Calculated properties

formula; case; method; remark; harmonic frequency [cm-1]
alpha-cristobalite SiO2 (101) surface carrying 4.9 × 10¹⁴ single silanols/cm²; "band of the bend of OH bonded to Si (mixed with the motion of the slab's own bonds; the lower in wavenumber of 2 such; one mode per cell) at the reacting site after the step O-SiMe3* + ZnEt2 → O-ZnEt* + SiMe3Et (earlier: SiMe3(NMe2) binds at O-H and loses NMe2 as HNMe2), cell area 1.6 nm²"; rev-vdW-DF2; "such values missed their lab check in r2SCAN+rVV10; the product may have lower forms; less sure, as it couples to atoms that were held"; 833